Computed values

r²SCAN run on Sn3Si5Ge8 (P3m1) finished: length of lattice vector a = 4.056 Å, length of lattice vector c = 26.89 Å
r²SCAN run on Ag3Cu (P-6m2) (remark: doubtful: the k-mesh, or the interpolation on it, may be too coarse) finished: length of lattice vector a = 2.831 Å, length of lattice vector c = 9.199 Å
r²SCAN run on barium zirconium chromium oxide (Ba2ZrCrO6) (I4/mmm) finished: length of lattice vector a = 5.728 Å, length of lattice vector c = 8.100 Å
r²SCAN run on SnGe3S2Te2 (Pm) finished: length of lattice vector a = 6.200 Å, lattice constant b = 4.031 Å, length of lattice vector c = 8.819 Å
r²SCAN run on cubic perovskite MoBaO3 (Pm-3m), Sc_Mo, 1 in every 8 substituted finished: length of lattice vector a = 4.048 Å, avg. dopant–NN distance (6 neighbors) = 2.078 Å, atomic volume change ΔΩ/Ω_0 = 0.759 %
r²SCAN run on Fe-Pt-Pd-Ni compound Fe5Pt2PdNi2 (P4/mmm), Co_Pt, doped with 25% cobalt finished: length of lattice vector a = 2.659 Å, length of lattice vector c = 17.85 Å, avg. dopant–NN distance (12 neighbors) = 2.614 Å, atomic volume change ΔΩ/Ω_0 = -1.896 %
r²SCAN run on Al4NP3 (Amm2), Ga_Al (next to 4 P), 1 in every 24 substituted finished: length of lattice vector a = 3.673 Å, lattice constant b = 7.388 Å, length of lattice vector c = 10.36 Å, avg. dopant–NN distance (4 neighbors) = 2.278 Å, atomic volume change ΔΩ/Ω_0 = -0.136 %
GGA-PBEsol run on Pt-Ni compound PtNi3 (C2/m) finished: length of lattice vector a = 8.390 Å, lattice constant b = 2.607 Å, length of lattice vector c = 4.367 Å, volumetric mass density = 13.14 g/cc, mean nearest-neighbour distance = 2.500 Å, β (conventional cell) = 101.0 deg
r²SCAN+rVV10 run on Sn4Ge4Se5Te3 (Pm) finished: length of lattice vector a = 9.228 Å, lattice constant b = 4.094 Å, length of lattice vector c = 11.64 Å, volumetric mass density = 5.827 g/cc, mean nearest-neighbour distance = 2.662 Å, β (conventional cell) = 90.70 deg
GGA-PBEsol run on Sc4S5Se (C2/m), Ca_Sc (next to 5 S and 1 Se), doped with 4.17% calcium finished: length of lattice vector a = 16.07 Å, lattice constant b = 3.701 Å, length of lattice vector c = 7.522 Å, avg. dopant–NN distance (6 neighbors) = 2.786 Å, atomic volume change ΔΩ/Ω_0 = -0.052 %
r²SCAN run on barium scandium silicide (BaScSi) (P4/nmm) finished: length of lattice vector a = 4.850 Å, length of lattice vector c = 7.446 Å
r²SCAN run on hexagonal Ga2S3 (P61), Se_S (site 1 of 3), 1 in every 18 substituted finished: length of lattice vector a = 6.487 Å, length of lattice vector c = 18.22 Å, avg. dopant–NN distance (3 neighbors) = 2.427 Å, atomic volume change ΔΩ/Ω_0 = 0.744 %